{"formula": "BeKP", "sg": "C2/m, #12", "xc": "HSE06", "calculated least direct gap [eV]": 2.82, "calculated band gap with spin-orbit coupling [eV]": 2.76}
{"formula": "Bi2CuO3(SO4)", "sg": "C2/c", "xc": "HSE06", "calculated least direct gap [eV]": 3.92, "calculated band gap with spin-orbit coupling [eV]": 3.84}
{"formula": "Ba3Al2P4O16", "sg": "P-1, #2", "xc": "HSE06", "calculated least direct gap [eV]": 6.94, "calculated band gap with spin-orbit coupling [eV]": 6.91}
{"formula": "SnAgYTe3", "sg": "Cmcm, #63", "xc": "HSE06", "calculated least direct gap [eV]": 1.46, "calculated band gap with spin-orbit coupling [eV]": 0.55, "calculated least direct gap with spin-orbit coupling [eV]": 1.38}